DD-r2SCAN gives H at an interstitial site complexed with a missing Zr atom in baddeleyite (zirconium(IV) oxide) (ground-state structure at each charge state q) (remark: not checked against measurements) a relaxation volume (charge state -3, electron reservoir at the VBM) of 8.1 Å³, a relaxation volume ΔV_rel of the -3 charge state, Fermi energy at the conduction band edge of 7.1 Å³, a strain derivative of the defect formation energy, dE_f/dε, for biaxial tension in the (001) plane, q = -3, E_F at the VBM of -167 meV/% and a strain sensitivity of the charged-state formation energy at the VBM, q = -3, uniaxial tensile stress along [100], signed per unit tensile strain of -156 meV/%.
r2SCAN predicts that Mg on Hf's site next to interstitial H in HfZrO4 (space group Pc) (an ordered alloy, in its lowest form at each charge) (remark: not checked against measurements) has a relaxation volume (charge state -1, electron reservoir at the VBM) of 1.9 Å³, a relaxation volume ΔV_rel of the -1 charge state, Fermi energy at the conduction band edge of -0.2 Å³, a strain derivative of the defect formation energy, dE_f/dε, for biaxial tension in the (001) plane, q = -1, E_F at the VBM of -2 meV/% and a strain sensitivity of the charged-state formation energy at the VBM, q = -1, uniaxial tensile stress along [100], signed per unit tensile strain of 16 meV/%.